Computed values

C$_{14}$H$_8$Cl$_4$K$_2$O$_5$ (space group C2/c, no. 15) | HSE06 | calculated single-layer band gap 4.76 eV
magnesium dichloride (MgCl$_2$) (space group R-3m, no. 166) | HSE06 | calculated single-layer band gap 7.50 eV
BiCu3O2(SeO3)2I (space group Pmmn) | HSE06 | calculated single-layer band gap 2.37 eV
C$_{20}$H$_{12}$Ag$_2$O$_4$ (space group C2/c, no. 15) | HSE06 | calculated single-layer band gap 3.80 eV
LiVI$_4$ (space group P-1, no. 2) | HSE06 | calculated single-layer band gap 1.46 eV
silicon phosphide (SiP) (space group R3m, no. 160) | HSE06 | calculated single-layer band gap 2.11 eV
Pb$_2$HgO$_2$Cl$_2$ (space group C2/m, no. 12) | HSE06 | calculated single-layer band gap 4.15 eV
NaBeInF$_4$ (space group P2$_1$/m, no. 11) | HSE06 | calculated single-layer band gap 5.04 eV
PO$_2$ (space group P2$_1$/m, no. 11) | HSE06 | calculated single-layer band gap 6.47 eV
germanium monotelluride (GeTe) (space group Pnma, no. 62) | HSE06 | calculated single-layer band gap 1.18 eV
Li$_2$ZrI$_6$ (space group R-3, no. 148) | HSE06 | calculated single-layer band gap 2.70 eV
magnesium telluride (MgTe) (space group R-3m, no. 166) | HSE06 | calculated single-layer band gap 3.77 eV